Calculated properties

* Ca2HgBr6 [C2/m], sheet, 2 layers: HSE12s+SOC me* 0.54 mₑ
* Sn2NiF6 [P-3], freestanding sheet, 2-layer: LDA+U me* 1.73 mₑ
* ordered Cd0.8Zn0.2S [R3m]: r²SCAN+D4+SOC me* 0.16 mₑ
* Ag2SiS3 [Cmc21]: PBEsol me* 0.20 mₑ